First-principles data

Q: What does HISS give for V_O in a-Ga-Sn-O (Ga:Sn = 1:1) (remark: a learned potential made the glass; leaves out levels buried in the valence band; some of its traps are shallow in r2SCAN, and may ionise in a larger cell)?
A: The standard deviation over sites of the filled Kohn-Sham defect level (charge 0) is 0.60 eV.

Q: What does HISS give for H interstitial in 3:1:2 (In:Mg:Zn) amorphous In-Mg-Zn oxide (remark: a learned potential made the glass; not checked against measurements; leaves out levels buried in the valence band; some of its traps are shallow in r2SCAN, and may ionise in a larger cell)?
A: The standard deviation over sites of the filled Kohn-Sham defect level (charge -1, as a hydroxyl beside two trapped electrons) is 0.44 eV.

Q: What does DD-PBE0 give for oxygen vacancy in amorphous SnO2 (remark: a learned potential made the glass; leaves out levels buried in the valence band; some of its traps are shallow in r2SCAN, and may ionise in a larger cell)?
A: The standard deviation over sites of the filled Kohn-Sham defect level (charge 0) is 0.41 eV.

Q: What does HSE06 (relaxed in HSE06) give for H interstitial in 4:1:1 (In:Ga:Sn) amorphous In-Ga-Sn oxide (remark: a learned potential made the glass; not checked against measurements; leaves out levels buried in the valence band; some of its traps are shallow in r2SCAN, and may ionise in a larger cell)?
A: The standard deviation over sites of the filled Kohn-Sham defect level (charge -1, as a hydroxyl beside two trapped electrons) is 0.39 eV.

Q: What does HISS give for an O vacancy capturing one H in amorphous Sn-Zn-O (Sn:Zn = 1:2) (remark: a learned potential made the glass; not checked against measurements; leaves out levels buried in the valence band; some of its traps are shallow in r2SCAN, and may ionise in a larger cell)?
A: The standard deviation over sites of the filled Kohn-Sham defect level (charge -1) is 0.63 eV.

Q: What does HSE06 (relaxed in HSE06) give for an O vacancy capturing one H in amorphous In-Ge-O (In:Ge = 5:1) (remark: a learned potential made the glass; not checked against measurements; leaves out levels buried in the valence band; some of its traps are shallow in r2SCAN, and may ionise in a larger cell)?
A: The standard deviation over sites of the filled Kohn-Sham defect level (charge -1) is 0.32 eV.

Task: estimate the HSE06 (relaxed in HSE06) result for an O vacancy capturing one H in amorphous In-Zn-O (In:Zn = 1:5) (remark: a learned potential made the glass; not checked against measurements; leaves out levels buried in the valence band; some of its traps are shallow in r2SCAN, and may ionise in a larger cell).
Answer: standard deviation over sites of the filled Kohn-Sham defect level (charge -1) 0.33 eV

Task: estimate the HSE result for H interstitial in 1:1:1 (In:Ga:Mg) amorphous In-Ga-Mg oxide (remark: a learned potential made the glass; not checked against measurements; leaves out levels buried in the valence band; some of its traps are shallow in r2SCAN, and may ionise in a larger cell).
Answer: standard deviation over sites of the filled Kohn-Sham defect level (charge -1, as a hydroxyl beside two trapped electrons) 0.47 eV